MgO in Fm-3m, Li on Mg's site next to Na on Mg's site, charge -1, spin 1/2, about Cs symmetry, nucleus: Mg with 6 O at 2.03 to 2.14 Å, 2.03 Å from the atom with the most spin; r2SCAN on HSE06 geometries (remark: HSE06, which gave the structure, may spread the hole too far; the isotropic part lacks core polarization); isotropic ²⁵Mg hyperfine coupling a 2.91 MHz; axial ²⁵Mg hyperfine coupling b (A∥ = a + 2b) -0.30 MHz